First-principles data

r2SCAN+rVV10//rev-vdW-DF2 gives CH3NHC(a) → CH2NHC(a) + H(a) on the Ru(10-11) facet (remark: the same calculation in rev-vdW-DF2 missed its lab check) a reaction barrier measured from the adsorbed reactant of 0.82 eV.
RPBE//rev-vdW-DF2 predicts that CN* decomposition to C* and N* over oxygen-covered Mo(110) (10.7 O adatoms per nm²) (simulation cell of 1.12 nm² in the surface plane) (remark: the layer has a lower arrangement that the search missed; the barrier may be far too high, as the path may not begin at the reactant's lowest pose; the surface itself rearranges; the layer rearranges into a higher form than its reference, and a lower one may exist) has a reaction barrier measured from the adsorbed reactant of 1.74 eV and a change in apparent activation energy relative to the clean surface, both measured from the gas phase of 1.18 eV.